Simulation summary

rev-vdW-DF2 predicts that the CHCH(CH)O adsorbate on Ir(100) has a net Bader charge on the adsorbate of -0.69 e, a work function change on adsorption (one adsorbate per 1.19 nm²) of -0.40 eV and a highest harmonic wavenumber of the adsorbate of 3000 cm-1. r2SCAN+rVV10 predicts that hexafluorobutadiene adsorbed on α-cristobalite SiO2(101) with 4.9 F per nm² (coverage 0.61 per nm², intact) has a net Bader charge on the adsorbate of -0.01 e and a vacuum level shift on adsorption of -0.11 eV. rev-vdW-DF2 predicts that chd adsorbed on Ru(0001) precovered with 1.9 (MeCp) per nm² (1.59 nm² cell, chd: 1,3-cyclohexadiene) has a net Bader charge on the adsorbate of -0.44 e, a work function change on adsorption of -0.30 eV and a highest harmonic wavenumber of the adsorbate of 3044 cm-1. rev-vdW-DF2 gives Co/Si-terminated CoSi2(110) with adsorbed SiClI a net Bader charge on the adsorbate of 0.05 e, a work function change on adsorption (one adsorbate per 1.21 nm²) of -0.10 eV and a highest harmonic wavenumber of the adsorbate of 539 cm-1.